Simulation summary

Crystal  Space group  Theory  Inverse screening length [Å⁻¹]
ZrPbO4  P2/c  a fit to the RPA's screening (on r2SCAN's bands)  1.37
Al3LiCs2F12  R-3m  a fit to the RPA's screening (on r2SCAN's bands)  1.43
Lu2C3N6  R-3c  a fit to the RPA's screening (on r2SCAN's bands)  1.29
Cd2GeTe4  I-4  a fit to the RPA's screening (on r2SCAN's bands)  1.15
CdMg2O3  P-3m1  a fit to the RPA's screening (on r2SCAN's bands)  1.44
chalcopyrite BeGeP2  -  a fit to the RPA's screening (on r2SCAN's bands)  1.27
InKTe2  I4/mcm  a fit to the RPA's screening (on r2SCAN's bands)  1.13
PbTi2O6  C2/m  a fit to the RPA's screening (on r2SCAN's bands)  1.37
Bi2TeSe2  Pnma  a fit to the RPA's screening (on r2SCAN's bands)  1.15
Mg2ScSbO6  R3  a fit to the RPA's screening (on r2SCAN's bands)  1.44
Y2BaF8  C2/m  a fit to the RPA's screening (on r2SCAN's bands)  1.46
hexagonal GaYO3  P63cm  a fit to the RPA's screening (on r2SCAN's bands)  1.43